Computed values

beta-Ga₂O₃, substitutional Cr impurity at the Ga site (CrGa), charge state +2, total spin 1/2, Ga site with CN = 4 (avg. Ga–O 1.84 Å), point group ≈ Cs by r2SCAN on HSE06 geometries => total chromium spin population 0.98 electrons, total gallium spin population 0.03 electrons, total oxygen spin population -0.01 electrons
beta-Si₃N₄, substitutional Cr impurity at the Si site (CrSi), net charge -2, S = 2 spin state, roughly Cs-symmetric by r2SCAN on HSE06 geometries => total chromium spin population 3.42 electrons, total nitrogen spin population 0.37 electrons, total silicon spin population 0.21 electrons